Computed values

Q: What does DD-PBE0 on HSE06 geometries give for Cu on Ti's site in rutile TiO2 (P42/mnm) (charge 0, spin 3/2, about C1 symmetry, nucleus: Ti with 6 O at 1.88 to 2.10 Å, 3.49 Å from the atom with the most spin) (remark: not checked against measurements; a lower, rearranged state exists)?
A: The quadrupole coupling eQVzz/h of ⁴⁷Ti is -16.8 MHz.